When Sr3ZrHf2O9 (space group Cmmm) is calculated with MACE-MPA-0 (machine-learned potential), the heat of formation is -3.5 eV per atom. We ran DFT-PBEsol on Ba2ZrTiO6 (space group Fm-3m) and found that its heat of formation is -3.3 eV per atom. We ran DFT-PBEsol on Ni2AsBi (space group P-6m2) and found that its heat of formation is -0.1 eV per atom. When ScGaO3 (space group C2/m) is calculated with DFT-PBEsol, the heat of formation is -2.8 eV per atom. When TiMo (space group P21/m) is calculated with PET-MAD-S 1.6 (machine-learned potential), the heat of formation is -0.1 eV per atom. We ran DFT (LDA) on a 2D sheet of TaMoS4 (space group Pm) (1 layer) (remark: doubtful: it includes the strain energy of another functional's geometry) and found that its heat of formation is -1.1 eV per atom. We ran PBE+D3(BJ) on a sheet of CrNbS4 (space group Cm) (1 layer) and found that its heat of formation is -0.9 eV per atom. We ran PBE+D3(BJ) on Zn3CdCl6Br2 (space group P3m1) and found that its heat of formation is -1.1 eV per atom. When ReSnS2Te2 (space group Imm2) is calculated with DFT-PBE (remark: doubtful: it includes the strain energy of another functional's geometry), the heat of formation is -0.2 eV per atom. When Y4Pt4Sn3Ge (space group P-43m) is calculated with MACE-MPA-0 (machine-learned potential), the heat of formation is -1.0 eV per atom. We ran r2SCAN+rVV10 on Ga3Sc2AlPN5 (space group P3) (remark: doubtful: it includes the strain energy of another functional's geometry) and found that its heat of formation is -1.2 eV per atom. When ScAlB2N4 (space group P3m1) is calculated with DFT-PBE, the heat of formation is -0.8 eV per atom. When Cu2Sb2Se5 (space group P-3m1) is calculated with PBE+D3(BJ), the heat of formation is -0.1 eV per atom. When Hf2NiPtGe2 (space group P-4m2) is calculated with DFT-PBE (remark: doubtful: it includes the strain energy of another functional's geometry), the heat of formation is -0.9 eV per atom. When Zr2RuPtNi2Si4 (space group C222) is calculated with MACE-MPA-0 (machine-learned potential), the heat of formation is -0.8 eV per atom. We ran SevenNet-l3i5 (machine-learned potential) on Mo2Cr2CN3 (space group P3m1) and found that its heat of formation is -0.4 eV per atom. We ran PBE+D3(BJ) on a sheet of Sn2GeSe6 (space group P-31m) (1 layer) and found that its heat of formation is -0.2 eV per atom. We ran DFT-PBE on Al2GaP3 (space group Cmc21) and found that its heat of formation is -0.6 eV per atom. We ran DFT (LDA) on chalcopyrite CuInSe2 (space group I-42d) (remark: doubtful: it includes the strain energy of another functional's geometry) and found that its heat of formation is -0.4 eV per atom. As measured, CuInSe2 (I-42d) has a formation enthalpy of -200 kJ/mol. We ran DFT-PBE on WMoSi4 (space group Cmmm) and found that its heat of formation is -0.4 eV per atom. We ran DFT-PBEsol on SrMn2P2 (space group P-3m1) and found that its heat of formation is -0.7 eV per atom. When In2SeS (space group P3m1) is calculated with DFT (LDA) (remark: doubtful: it includes the strain energy of another functional's geometry), the heat of formation is -0.5 eV per atom. We ran DFT-PBEsol on Mg2SnZnO4 (space group P4/mmm) and found that its heat of formation is -1.8 eV per atom. We ran PET-OMAD-S (machine-learned potential) on HgZnSnSe4 (space group I-4) and found that its heat of formation is -0.4 eV per atom. When LiCo2 (space group P63/mmc) is calculated with MACE-MPA-0 (machine-learned potential), the heat of formation is 0.2 eV per atom. When Cd2Hg4S3Te3 (space group P3m1) is calculated with PET-OMAD-S+D3(BJ) (machine-learned potential), the heat of formation is -0.2 eV per atom. When HfZrCN (space group P3m1) is calculated with DFT-PBE, the heat of formation is -1.2 eV per atom. When zinc-blende SiGe is calculated with PET-MAD-S 1.6 (machine-learned potential), the heat of formation is 0.0 eV per atom. When InGa2Al3P6 (space group Cm) is calculated with PET-OMat-S (machine-learned potential), the heat of formation is -0.5 eV per atom. When HfTe2 (space group P63mc) is calculated with PET-OMat-S (machine-learned potential) (remark: doubtful: it includes the strain energy of another functional's geometry), the heat of formation is -0.8 eV per atom. We ran DFT-r2SCAN on Pt3Ni5Si8 (space group Pm) (remark: doubtful: it includes the strain energy of another functional's geometry) and found that its heat of formation is -0.5 eV per atom. We ran PET-OMat-S (machine-learned potential) on Ta2WCo9 (space group R3m) and found that its heat of formation is -0.2 eV per atom.